[HSE06 hybrid DFT] InB3O6 (C2): volume = 12.0 Å³/atom
[HSE06 hybrid DFT] MgP2N4 (I-4): calculated least direct gap = 6.24 eV
[r2SCAN0, of the electrons alone, at long wavelengths] Sr6HfO8 (Fm-3m): refractive index = 1.758, birefringence = 0.000
[r2SCAN meta-GGA] Li3AgZn (R3m), (10-11) surface: surface energy = 0.71 J/m2
[GW (G0W0@r2SCAN)] TaNb2O7F (Cmmm), start: r²SCAN: calculated band gap = 3.38 eV
[r2SCAN meta-GGA] ordered Sc0.5Ga0.5N (P3m1): volume = 11.7 Å³/atom
[r2SCAN+U] olivine-type MgMnGeO4: net magnetic moment = 0.00 μB/atom
[r2SCAN meta-GGA] MgPd2Ag (I4/mmm): shear modulus = 38 GPa, Young's modulus = 104 GPa
[r2SCAN meta-GGA] MgPd7As2 (I4/mmm): shear modulus = 46 GPa, Young's modulus = 126 GPa
[r2SCAN+rVV10] Zr4GaP (P4/mcc), (332) surface: work function = 4.01 eV
[r2SCAN meta-GGA] KSrVO4 (Pnma): formation energy = -2.88 eV/atom
[r2SCAN+rVV10] Y3GeN2 (P63/mmc), no spin: volume = 17.5 Å³/atom
[r2SCAN+rVV10] In8BiAs7 (F-43m), (100) surface: surface energy = 0.83 J/m2
[G0W0@r2SCAN (with r2SCAN's spin-orbit coupling added)] SbSiTe3 (R-3): calculated least direct gap by G0W0 with spin-orbit coupling = 0.61 eV, calculated excess of the least direct gap over the band gap by G0W0 with spin-orbit coupling = 0.00 eV
[r2SCAN meta-GGA] B2 PtAl (Pm-3m): volume = 14.4 Å³/atom
[r2SCAN+rVV10] KBa4O5 (Immm): density = 5.40 g/cm³, energy above competing phases = 58 meV/atom, cohesive energy = 4.86 eV/atom, states at Fermi level = 0.52 per eV per atom